When SrRh2Sn2(100) (P4/nmm) (6.8 Å film) is calculated with r²SCAN+SOC (remark: doubtful: it includes the strain energy of another functional's geometry), the surface formation energy is 1.0 J m⁻². We ran PBEsol on alpha-titanium(10-11) (15.4 Å film) and found that its surface formation energy is 2.1 J m⁻². In experiments on Ti (P63/mmc), the mean surface energy is 1.7 J/m². We ran optB88-vdW on a (11-20) slab of silver aluminium selenide (AgAlSe2) (P3m1) (7.4 Å film) (remark: doubtful: it includes the strain energy of another functional's geometry) and found that its surface formation energy is 0.2 J m⁻². We ran HSE06 on Pd2Sn(10-10) (P-62m) (6.4 Å film) (remark: doubtful: it includes the strain energy of another functional's geometry) and found that its surface formation energy is 1.3 J m⁻². When the (110) surface of Hf2CrRh (P4/mmm) (6.8 Å film) is calculated with r²SCAN, the surface formation energy is 1.9 J m⁻². We ran BLYP on PtAl4Ge(101) (P4/mmm) (3.4 Å film) (remark: doubtful: it includes the strain energy of another functional's geometry) and found that its surface formation energy is 0.7 J m⁻². When IrRhZnSi(110) (F-43m) (6.3 Å film) is calculated with PBEsol, the surface formation energy is 1.6 J m⁻². When Cs2AgAuCl2Br4(100) (I4/mmm) (3.8 Å film) is calculated with PBEsol, the surface formation energy is 0.2 J m⁻². When Nb3W4Mo(110) (P4mm) (9.0 Å film) is calculated with PBEsol, the surface formation energy is 3.0 J m⁻². When YPt2Sn(10-10) (P63/mmc) (11.7 Å film) is calculated with PBEsol, the surface formation energy is 1.8 J m⁻². When TaMo2N3(10-10) (P-31m) (8.6 Å film) is calculated with HSE06 (remark: doubtful: it includes the strain energy of another functional's geometry), the surface formation energy is 2.7 J m⁻². We ran SevenNet-l3i5 (machine-learned potential) on the (11-20) surface of Ti3TaC2N2 (R-3m) (6.1 Å film) and found that its surface formation energy is 2.7 J m⁻².